First-principles data

Formula & Symmetry & Case & Method & Remark & Atomic volume [Å^3/atom] \\
\hline
trigonal Ga$_{2}$AlN$_{3}$ & P3m1 & +2% biaxial strain in the (0001) plane & DFT-r2SCAN & - & 11.4 \\
MoPt3NiSi7 & Pmm2 & - & DFT-PBEsol & - & 15.4 \\
monoclinic Ti$_{5}$Co$_{2}$ & C2/c & at 10 GPa & DFT-r2SCAN & doubtful: the cell's symmetry or starting geometry may have kept it from a lower structure & 14.2 \\
Pt2PdSi2 & P4/mbm & - & PET-OMat-S (machine-learned potential) & - & 14.7 \\
hexagonal ordered Cs$_{2}$Rb$_{0.5}$K$_{0.5}$Bi & P$\bar{6}$2m & - & MACE-MPA-0 (machine-learned potential) & - & 56.7 \\
monoclinic ordered Hg$_{0.25}$Zn$_{0.75}$S$_{0.25}$Se$_{0.75}$ & Cm & +1.2% biaxial strain in the (001) plane & Stillinger-Weber (force field) & - & 23.6 \\
tetragonal LaMnGe & P4/nmm & - & DFT-PBEsol & - & 20.4 \\
trigonal ordered In$_{0.125}$Ga$_{0.875}$Te$_{0.375}$Se$_{0.625}$ & P3m1 & -3% biaxial strain in the (0001) plane & HSE06+D3 & - & 26.5 \\
trigonal SnW$_{2}$S$_{8}$ & P$\bar{3}$m1 & - & r2SCAN+D3(BJ) & - & 25.9 \\
monoclinic SrPb$_{5}$Te$_{6}$ & C2/m & - & PET-OMat-S (machine-learned potential) & - & 36.0 \\
monoclinic AuBi$_{3}$O$_{6}$ & P2/m & - & DFT-r2SCAN & - & 15.5 \\
rhombohedral Ag$_{4}$CuCl$_{5}$ & R3m & +0.8% biaxial strain in the (0001) plane & DFT-r2SCAN & - & 24.6 \\